Calculated properties

PBEsol on r²SCAN+rVV10 geometries run on a free-standing (100) film of 6 cation layers cut from rutile (P42/mnm) TiO2, at +2% biaxial strain, bare (remark: not checked against measurements; these methods wrongly put other TiO2 phases below rutile) finished: energy relative to the bulk rutile (P42/mnm) phase without strain = 252.5 meV per cation, energy of the equally strained crystal that it was cut from relative to the bulk rutile (P42/mnm) phase without strain = 30.9 meV per cation